- BSe (boron monoselenide) (Fmm2), freestanding sheet, 1 layer thick: LDA (remark: doubtful) me* 0.27 m₀
- CuMgAs(11-20) surface (P3m1), d_slab = 6.2 Å: r2SCAN+D3(BJ)-ATM specific surface energy 1.0 J/m2
- CuInSn (P42/mmc), (101) surface, 14.6 Å film: vdW-DF-cx (remark: doubtful: it includes the strain energy of another functional's geometry) specific surface energy 0.8 J/m2
- Al₂SrTe₄ (I422): HSE06 computed minimum direct energy gap 2.337 eV
- BeHg2Te3 (P3m1): r²SCAN a-axis lattice constant 4.423 Å, unit cell dimension c 22.04 Å
- CdCN₂ (cadmium cyanamide) (R-3m), point defect Zr_Cd, sublattice concentration 1/8: HSE06 computed largest Eg near the Fermi energy 3.217 eV, computed energy of the lowest unoccupied state relative to the highest occupied state 0.000 eV
- NbLaBa₂O₆ (C2/m): r²SCAN a-axis lattice constant 10.53 Å, cell length b 6.092 Å, unit cell dimension c 6.171 Å
- InAg₂Au (P4/mmm), point defect Hg_In, sublattice concentration 1/8: PET-MAD-S 1.6 (machine-learned potential) substitution energy E_sub 0.3 eV
- Hg₂CdTe₃ (Pm), point defect Zn_Cd (site 1 of 2), sublattice concentration 1/4: optB88-vdW computed energy of the lowest unoccupied state relative to the highest occupied state 0.000 eV
- IrRhNi2Al4 (P4/mmm), (110) surface, 6.2 Å film: GGA-PBEsol WF 4.9 eV
- AlGeTe₃, point defect V_Te[0] in a sheet, calculated in a cell of 40 atoms: r²SCAN (remark: doubtful) ionization energy 5.6 eV
- ordered PtSe₁.₅S₀.₅ (P-3m1): r2SCAN+D3(BJ) theoretical density 8.902 g/cm³, mean nearest-neighbor separation 2.459 Å, a-axis lattice constant 7.357 Å, unit cell dimension c 5.247 Å, mean separation ⟨d⟩ between selenium and its 3 closest neighbors 2.510 Å, mean separation ⟨d⟩ between sulfur and its 3 closest neighbors 2.398 Å
- Hf2Zr3N4 (P-3m1), (10-10) surface, 11.1 Å film: r²SCAN WF 3.6 eV
- Hg₂Rb₄O (C2/m): GGA-PBEsol (remark: without LO-TO splitting) highest-frequency Γ mode without LO–TO splitting 242 cm-1
- SnNi₂Y₂(100) surface (P4/mbm), d_slab = 10.9 Å: r²SCAN average DOS within approximately ±0.2 eV of the Fermi level 0.508 states/eV per atom
- InAu₂Mg₄(10-11) surface (R-3m), d_slab = 7.9 Å: HSE06 (remark: doubtful: it includes the strain energy of another functional's geometry) specific surface energy 0.8 J/m2
- V₂CS (R-3m): GGA-PBEsol lowest optical phonon frequency at Γ (imaginary shown as negative) 200.1 cm-1
- Nb₄Hf₅C₆ (P1): SCAN+rVV10 (remark: doubtful: it includes the strain energy of another functional's geometry) formation energy per atom -0.8 eV atom⁻¹
- TaNb2Si2 (P4/mbm), (100) surface, 13.4 Å film: HSE06 (remark: doubtful: it includes the strain energy of another functional's geometry) specific surface energy 2.7 J/m2
- MoRh₂O₆ (P4₂/mnm), point defect Oᵢ[0], pure-element reservoirs, 36-atom supercell: HSE06 (remark: doubtful: it includes the strain energy of another functional's geometry) defect formation enthalpy ΔHf 2.7 eV
- ordered Ga₂.₅Al₁.₅N₃P (Cm), point defect Mg_Al (site 3 of 3), sublattice concentration 1/6: r²SCAN average DOS within approximately ±0.4 eV of the Fermi level 0.054 states/eV per atom
- stannite CdCu₂GeTe₄, point defect Ag_Cu, sublattice concentration 1/8: HSE06 (remark: doubtful) computed largest Eg near the Fermi energy 0.664 eV
- ordered Ba₀.₇₅Sr₀.₂₅Au (Im-3m), point defect V_Ba[0], pure-element reservoirs, 32-atom supercell: MACE-MPA-0 (machine-learned potential) defect formation enthalpy ΔHf 1.4 eV
- Si₇C₃ (Cm), point defect Sb_Si (site 4 of 7), sublattice concentration 1/21: r²SCAN a-axis lattice constant 11.25 Å, cell length b 3.426 Å, unit cell dimension c 8.547 Å, mean dopant-site bond length (CN = 2) 2.359 Å, relative change in volume per atom 3.240 %